First-principles data

Sr2Pt3CuAl4 (space group P-4m2, tetragonal) by r2SCAN => bulk modulus 98 GPa
Y2Mg2In (space group Cmmm, orthorhombic) by r2SCAN => ΔEf -0.26 eV atom⁻¹
La3UO6Cl3 (space group P63/m) by r2SCAN => G-modulus 41.4 GPa, Young's modulus of elasticity 107 GPa, Poisson's ratio σ 0.29, mass per unit volume 6.38 g/cm³, bulk modulus B 82.5 GPa, AU 0.30
Y2CSe (space group P63/mmc, hexagonal) by r2SCAN + SOC => spin splitting ΔEVB 0.00 meV, valence-band spin-splitting constant 0.00 eV Å, conduction band spin-splitting energy 0.00 meV, spin-splitting strength α in the conduction band 0.00 eV Å
FrSr2AtO6 (space group R3, rhombohedral) by r2SCAN => electric field gradient Vzz at Fr 33.9 ×10²¹ V/m², (Vxx − Vyy)/Vzz at the Fr site 0.00, electric field gradient Vzz at At -0.013 ×10²¹ V/m², (Vxx − Vyy)/Vzz at the At site 0.00
TiV3W4 (space group Pmmm, orthorhombic) by r2SCAN => elastic stiffness C11 334 GPa, elastic stiffness C12 192 GPa, elastic stiffness C13 197 GPa, elastic stiffness C22 309 GPa, elastic stiffness C23 219 GPa, elastic stiffness C33 311 GPa
Sc3Ir2Cu (space group Cmmm) by r2SCAN => G-modulus 60.5 GPa, Young's modulus of elasticity 160 GPa, Poisson's ratio σ 0.32, mass per unit volume 9.66 g/cm³, bulk modulus B 146 GPa, AU 0.46
C23H14N2 (space group P21, monoclinic) by r2SCAN+rVV10 => ⟨q_Bader⟩(C) 0.08 e, ⟨q_Bader⟩(H) 0.06 e, ⟨q_Bader⟩(N) -1.34 e
PdInBi (space group F-43m, cubic) by r2SCAN => Pd 4d orbital occupancy per atom 9.3, occupied Pd 4d band center relative to the Fermi level -3.40 eV, In 5s orbital occupancy per atom 1.3, occupied In 5s band center relative to the Fermi level -5.53 eV, In 5p orbital occupancy per atom 1.8, Bi 6s orbital occupancy per atom 1.7
Au5As (space group Amm2, orthorhombic) by r2SCAN => volume-normalized absorption cross section of a small nanosphere in water (400–700 nm) 17 μm²/μm³, volume-normalized absorption cross section of a small nanosphere in water (700–1350 nm) 3.0 μm²/μm³
La2CoAgIn (space group P4/mmm, tetragonal) by r2SCAN => perceptual lightness L* 75, a* coordinate in CIELAB color space 6, CIELAB b* (+ yellow, − blue) 0.00, chroma (C*ab) 6
Li2AcUF8 (space group I-4, tetragonal) by r2SCAN+U => ΔEf -3.87 eV atom⁻¹
YTaS4 (space group C2/c) by r2SCAN+rVV10 => hole effective mass at 13° from the c* axis 0.56 m₀, hole band mass in a direction inclined at 13° to [100] 1.1 m₀, hole effective mass along b 1.5 m₀
RbNpI2Br6 (space group P-1, triclinic) by r2SCAN+rVV10 => total magnetic moment per atom 0.00 μB per atom
LaCePt2Sb2 (space group P3m1) by r2SCAN+rVV10 => calculated band gap with SOC 0.00 eV
CaCuIn3 (space group Pnma) by r2SCAN => mean atomic volume 23.0 Å³ per atom